Computed values

| crystal | case | method | remark | Gibbs energy barrier at 25 °C (largest rise from the reactants or any minimum reached first) [kJ/mol] |
|---|---|---|---|---|
| acid attack by aqueous H3O⁺ on PH(O)(OCH2CH3)-OCH2CH3 that hydrolyzes its P-O bond | 3 additional explicit water molecules, 1 M etchant, direct pathway without an adduct, not the lowest path found | DLPNO-CCSD(T)/CBS//B3LYP-D4 plus ωB97M-V/SMD solvation | this method missed its lab check; a structure keeps a stray imaginary mode; probably too high, as the hydronium must stay beside the bond | 134.4 |
| the aqueous cleavage of the Ge-Si bond of Ge(GeH3)(SiH3)(OH)-SiH3 (a cluster model of SiGe) by OH⁻ | 3 further explicit waters, etchant at 1 mol/L, an alternative to the lowest path found, direct path with no adduct | LC-ωPBE-D3(BJ)/SMD//B3LYP-D4 | this method missed its lab check; rough, as a constrained structure stands in for a saddle; ωB97M-V's barriers for Ge and SiGe are far above those from measured etch rates | 104.0 |